Calculations on orthorhombic Y$_{4}$AgAl$_{3}$ (Pmmm) with TPSS yield a mean atomic volume of 23 Å³ per atom.
With r2SCAN, we obtain for orthorhombic CdMgS$_{2}$ (Pmn2$_{1}$) a longest S bond length in the first coordination shell of 2.548 Å.